Simulation summary

1. baddeleyite (zirconium(IV) oxide), La-Ta pair (La(Zr)–Ta(Zr)): r2SCAN (remark: the host may rearrange around La_Zr–Ta_Zr(+2)) (2+/+) charge transition level above the VBM -0.22 eV
2. TlAlSiO4 [Pnma], native O interstitial (O(i)): r²SCAN with HSE06 band edges (−/2−) charge transition level above the VBM 2.64 eV, (−/2−) charge transition level below the CBM 2.18 eV